Calculated properties

## intermetallic Y$_5$MgAu$_6$ (space group Immm, orthorhombic)
r²SCAN results
modulus of elasticity in shear: 28.0 GPa
elastic modulus: 75.6 GPa
ν: 0.35
crystal density: 10.2 g/cm3
bulk modulus of elasticity: 84.4 GPa
universal anisotropy factor A$_U$: 0.02